First-principles data

Rb2AuF5 (space group P4/mmm), on the lattice of Rb2CuF5; MGGAC; density of states within about 0.2 eV of the Fermi level: 0.635 states/eV per atom
Hf2CdMgO6 (space group Amm2); r2SCAN; hole mass (harmonic mean over directions): 0.865 m_e; highest zone-centre vibration of the computed cell: 700.0 cm⁻¹
ZnHgSe2 (space group P-4m2), under an applied pressure of 6 GPa; N12-SX; calculated band gap: 1.10 eV
AlCo7 (space group Fm-3m); PBEsol; bulk modulus: 222 GPa
SnLiCsBr5Cl (space group P1); r2SCAN+D3(BJ); formation energy: -1.50 eV per atom
LaSr (space group P-3m1); HSE06 (remark: without LO-TO splitting); highest zone-center phonon: 111 cm⁻¹
PtSnTiS6 (space group R3), biaxially strained by +1.2% in the (0001) plane; r2SCAN+D3(BJ) (remark: doubtful: the cells may differ in a second way, such as a distortion that only some of them made, so their differences needn't come from the stated change); longest distance from S to its first shell of neighbours: 2.586 Å
SnPdSb (space group F-43m); HSE06; volume: 23.1 Å³ per atom
SnMgK2Te4 (space group I-42m); WC; electron effective mass: 0.38 electron masses
VBaPO6 (space group P312); r2SCAN; electron effective mass: 1.57 electron masses
Mo2GeSi3 (space group Cm); MACE-MPA-0 (machine-learned potential); shear modulus (Hill average): 163.8 GPa; Young's modulus (Hill average): 395.2 GPa; Poisson's ratio (Hill average): 0.207; longitudinal speed of sound in a polycrystal: 8.010 km/s; transverse speed of sound in a polycrystal: 4.871 km/s; elastic Debye temperature: 665.0 K
Ti2SiGe (space group Cmmm); SevenNet-l3i5 (machine-learned potential) (remark: doubtful: it relaxed to a cell whose proportions differ from the given one's by over 8%); formation energy: -0.53 eV per atom
Nb2WMoS4Se4 (space group Pmm2); HSE06+D3(BJ); formation energy: -0.99 eV per atom
HgBaAsH (space group P4/nmm), biaxially strained by -1% in the (001) plane; PBEsol; strain normal to the (001) plane: 1.983 %
BeO2 (space group Pa-3); SevenNet-0 (machine-learned potential); lowest optical phonon at the zone centre (negative if imaginary): -221.9 cm⁻¹
stannite CdCu2SiTe4, uniaxial strain ∥ [100]: -1%; PBEsol; energy relative to the unstrained cell: 0.346 meV/atom; uniaxial stress, positive in tension: -0.401 GPa
LiNbO3-type PbZnO3 (space group R3c); TM (remark: doubtful: the cell isn't fully relaxed); volume: 12.4 Å³ per atom
Sn2RhRuBa2 (space group P-4m2); r2SCAN; bulk modulus: 37 GPa
In6PSb5 (space group C222), at 2 GPa; optPBE-vdW; volume: 33.5 Å³ per atom
TiAg4Te4 (space group I-42m); HISS+SOC; electron effective mass: 0.84 electron masses
Sc4SiGeS2 (space group I-4m2); LDA; formation energy: -1.48 eV per atom
Al2Hg2CaBa (space group P-3m1); BEEF-vdW (remark: without LO-TO splitting); highest zone-center phonon: 230 cm⁻¹
GaIn3As3Sb (space group Pm), uniaxial strain ∥ [001]: +1.5%; SOGGA11; energy relative to the unstrained cell: 1.054 meV/atom; uniaxial stress, positive in tension: 0.833 GPa
Zn5MgS2Se4 (space group Cm); MACE-MPA-0 (machine-learned potential) (remark: without LO-TO splitting); highest zone-center phonon: 320 cm⁻¹